Calculated properties

In3GaAl4N8 (Pm) was studied in r2SCAN, where its calculated largest energy gap near the Fermi level equals 1.919 eV and its calculated HOMO-LUMO energy gap ΔEHL equals 1.919 eV.

Within BLYP, Sb incorporated on the Sn sublattice (SbSn) in tetragonal SnSi₅C₆ (#115) (site fraction 1/4) is found to have a calculated largest energy gap near the Fermi level of 1.333 eV and a calculated HOMO-LUMO energy gap ΔEHL of 0.000 eV.

Within HSE06, a neutral interstitial H atom (Hᵢ) in orthorhombic Al₄N₃P (#36) (48-atom supercell) is found to have a calculated largest energy gap near the Fermi level of 1.384 eV, a calculated HOMO-LUMO energy gap ΔEHL of 1.002 eV, a total magnetic moment per cell of 1 Bohr magnetons and a maximum site-projected spin moment of 0.204 Bohr magnetons.

Within HSEsol, a neutral vacant Ba site (VBa) (4-fold site) in tetragonal Ba₃PtO₄ (#139) (32-atom supercell) is found to have a calculated largest energy gap near the Fermi level of 2.148 eV, a calculated HOMO-LUMO energy gap ΔEHL of 0.314 eV, a total magnetic moment per cell of 2 Bohr magnetons and a maximum site-projected spin moment of 0.532 Bohr magnetons.

Within HSE06, Hg incorporated on the Zn sublattice (HgZn) in orthorhombic CdZnSeTe (#24) (site fraction 1/8) is found to have a calculated largest energy gap near the Fermi level of 1.392 eV and a calculated HOMO-LUMO energy gap ΔEHL of 1.392 eV.

Within B3PW91, La2PbSnO6 (R3) is found to have a calculated largest energy gap near the Fermi level of 4.283 eV and a calculated HOMO-LUMO energy gap ΔEHL of 4.283 eV.

Within HSE06, a neutral S-on-W antisite defect (SW) (6-fold site) in a sheet of WSTe (36-atom supercell) is found to have a calculated largest energy gap near the Fermi level of 0.891 eV and a calculated HOMO-LUMO energy gap ΔEHL of 0.891 eV.

Within rVV10, Al incorporated on the Sb sublattice (AlSb) in rhombohedral SnSb₂Te₄ (#166) (site fraction 1/8) is found to have a calculated largest energy gap near the Fermi level of 0.346 eV and a calculated HOMO-LUMO energy gap ΔEHL of 0.346 eV.

The neutral As self-interstitial (Asᵢ) in orthorhombic In₂Ga₂P₃As (#42) (32-atom supercell) was studied in HSE06, where its calculated largest energy gap near the Fermi level equals 0.277 eV, its calculated HOMO-LUMO energy gap ΔEHL equals 0.277 eV, its total magnetic moment per cell equals 1 Bohr magnetons and its maximum site-projected spin moment equals 0.186 Bohr magnetons.

Within rVV10, As substituting for P in POF (P21) (1 in 12) is found to have a calculated largest energy gap near the Fermi level of 3.659 eV and a calculated HOMO-LUMO energy gap ΔEHL of 3.659 eV.

Within HSE06, Si incorporated on the C sublattice (SiC) in tetragonal CsAgC₂ (#131) (site fraction 1/16) is found to have a calculated largest energy gap near the Fermi level of 2.445 eV and a calculated HOMO-LUMO energy gap ΔEHL of 2.445 eV.

Within AM05, Ag incorporated on the Ca sublattice (AgCa) (site 1 of 3) in CaSiO₃-walstromite (site fraction 1/6) is found to have a calculated largest energy gap near the Fermi level of 3.386 eV and a calculated HOMO-LUMO energy gap ΔEHL of 0.288 eV.

A neutral Te-on-Cd antisite defect (TeCd) (site 3 of 4) in monoclinic ordered CdSe₀.₇₅Te₀.₂₅ (#6) (32-atom supercell) was studied in HSE06, where its calculated largest energy gap near the Fermi level equals 0.654 eV, its calculated HOMO-LUMO energy gap ΔEHL equals 0.654 eV, its total magnetic moment per cell equals 2 Bohr magnetons and its maximum site-projected spin moment equals 0.640 Bohr magnetons.

A neutral vacant Al site (VAl) in orthorhombic SnAl₂O₄ (#40) (42-atom supercell) was studied in DD-PBE0 (remark: doubtful), where its calculated largest energy gap near the Fermi level equals 2.556 eV.

monoclinic Pb₃SnS₃Se (#8) was studied in HSE06, where its calculated largest energy gap near the Fermi level equals 0.333 eV and its calculated HOMO-LUMO energy gap ΔEHL equals 0.333 eV.

As measured, undoped AgGaS2 (I-42d) has a band gap of 2.7 eV. Ge incorporated on the Ag sublattice (GeAg) in tetragonal AgGaS₂ (site fraction 1/8) was studied in HSE06, where its calculated largest energy gap near the Fermi level equals 1.535 eV and its calculated HOMO-LUMO energy gap ΔEHL equals 0.000 eV.